{"compound": "amorphous In-Ga-Zn-O (In:Ga:Zn = 1:3:6)", "system": "O atom (neighbours Ga at 1.80 Å (which has 4 O), Zn at 1.90 Å (4 O), Zn at 1.97 Å (5 O); 3.32 Å from the defect) at an O vacancy holding one H (charge +1; as H on metal; the missing O was bonded to 1 Ga and 3 Zn; nearest metals Zn at 1.6 Å, Ga at 2.3 Å, Zn at 2.5 Å, Ga at 3.0 Å and Zn at 3.2 Å)", "method": "r2SCAN", "remark": "not checked against measurements; a learned potential made the glass; without the cell's charged background, about 0.2 eV higher per unit of positive charge; with the core hole its sign may differ", "initial-state O 1s binding-energy shift (relative to its element's mean in the defect-free film) [eV]": -0.20, "initial-state O 1s binding-energy shift (relative to the same atom without the defect) [eV]": -0.55}
{"compound": "amorphous gallium zinc oxide with an atomic Ga:Zn ratio of 1:2", "system": "O atom (bonded to 4 Zn; 3.11 Å from the defect) at an O vacancy holding one H (charge +1; as H on metal; the missing O was bonded to 4 Zn; nearest metals Zn at 1.7 Å, Zn at 2.0 Å, Zn at 2.2 Å, Zn at 2.7 Å and Zn at 3.2 Å)", "method": "r2SCAN", "remark": "not checked against measurements; a learned potential made the glass; without the cell's charged background, about 0.2 eV higher per unit of positive charge; with the core hole its sign may differ", "initial-state O 1s binding-energy shift (relative to its element's mean in the defect-free film) [eV]": 0.21, "initial-state O 1s binding-energy shift (relative to the same atom without the defect) [eV]": -0.01}